DFT results

When an atomically thin sheet of CuGaI₄ (space group C2/m) (2-layer slab) is calculated with r²SCAN, the work function Φ is 5.14 eV. We ran EAM (force field) on hexagonal close-packed Ru (0001) (d_slab = 4.2 Å) and found that its surface energy γ is 3.03 J/m^2. When ZrNbN₂ (space group P3m1) is calculated with GGA-PBEsol, the DOS within ~0.4 eV of EF is 0.377 states/eV per atom. When Ni₂MnFe (110) (space group P4/mmm) (d_slab = 3.7 Å) is calculated with GGA-PBE (remark: doubtful), the surface energy γ is 1.98 J/m^2. We ran r²SCAN on the (11-20) surface of Ba2PtAuAs2 (space group P-6m2) (8.9 Å film) and found that its theoretical bandgap energy is 0.00 eV. We ran r²SCAN on ordered Ga₀.₇₅Al₀.₂₅P₀.₂₅As₀.₇₅ (010) (space group Cm) (d_slab = 4.0 Å) and found that its CBM depth below vacuum is 3.62 eV. We ran MACE-MPA-0+D3(BJ) (machine-learned potential) on Sr₂ZrPbO₆ (space group Fm3̄m) and found that its Voigt–Reuss–Hill shear modulus is 69.11 GPa, its Hill-averaged Young's modulus is 178.4 GPa, its c11 is 271.1 GPa, its c12 is 77.43 GPa, its c44 is 55.01 GPa and its maximum zone-centre vibrational frequency of the computational cell is 781.9 1/cm. When MgGeCSe (space group Pmm2) is calculated with r²SCAN (remark: doubtful), the hole eff. mass (directional harmonic avg.) is 0.591 mₑ.